First-principles data

Calculations on Ag<sub>2</sub>MgI<sub>4</sub> (P-42m, no. 111) with DFT-r2SCAN yield a lowest optical phonon at the zone centre (negative if imaginary) of 24.46 cm⁻¹, a mean electronic relative permittivity of 3.939, a long-wavelength refractive index (mean over directions) of 1.985 and a birefringence (extraordinary less ordinary index) of -0.012.
Calculations on Si<sub>3</sub>Ge<sub>2</sub>Sn (I-4m2, no. 119) (-3.6% [001] uniaxial strain) with r²SCAN+rVV10 yield a volume of 22.6 Å³/atom.
Calculations on ordered Ta<sub>1.5</sub>Nb<sub>0.5</sub>W (P4/mmm, no. 123) with DFT-r2SCAN yield a resistivity at 300 K of 13.9 μΩ cm.
With DFT-r2SCAN, we obtain for Ta<sub>3</sub>Mo<sub>2</sub>Rh (P4/mmm, no. 123) a resistivity times mean free path, ρλ (along c) of 19.34 10⁻¹⁶ Ω m².
Calculations on YTeBr (Pmmn, no. 59) (+2% (001) biaxial strain) with DFT (LDA) yield a calculated band gap of 1.13 eV.
With DFT (LDA), we obtain for Sn<sub>2</sub>S<sub>3</sub> (R-3m, no. 166) (remark: without LO-TO splitting) a highest zone-center phonon of 294 cm-1.
With EAM (force field), we obtain for PtPdCu<sub>2</sub> (Fm-3m, no. 225) (remark: without LO-TO splitting) a highest zone-center phonon of 216 cm-1.
Calculations on ScInAl<sub>2</sub>O<sub>6</sub> (P-3m1, no. 164) (pressurized to 12 GPa) with DD-RSH-CAM yield a calculated band gap of 6.55 eV.
Calculations on ZnTe (R3m, no. 160) with DFT-HSE06 yield a calculated band gap of 2.25 eV. Experimentally, ZnTe (phase not stated) has a band gap of 2.25 eV (direct, mainly room-temperature values).
Calculations on ordered Rb<sub>0.5</sub>K<sub>0.5</sub>Br (R-3m, no. 166) with DFT-r2SCAN yield a lowest optical phonon at the zone centre (negative if imaginary) of 69.66 cm⁻¹, a mean electronic relative permittivity of 2.428, a long-wavelength refractive index (mean over directions) of 1.558 and a birefringence (extraordinary less ordinary index) of 0.002.
Calculations on WRuAl<sub>2</sub> (I4/mmm, no. 139) with DFT-PBEsol yield a density of states within about 0.2 eV of the Fermi level of 0.718 states/eV per atom, a mean Fermi velocity of 5.220 10⁵ m/s, a shear modulus (Hill average) of 61.84 GPa, a Young's modulus (Hill average) of 168.7 GPa, an elastic constant C11 of 267.2 GPa and an elastic constant C12 of 214.4 GPa.
With MACE-MPA-0+D3(BJ) (machine-learned potential), we obtain for Sr<sub>2</sub>As<sub>2</sub>O<sub>2</sub>S<sub>3</sub> (C2/m, no. 12) a volume of 19.8 Å³/atom.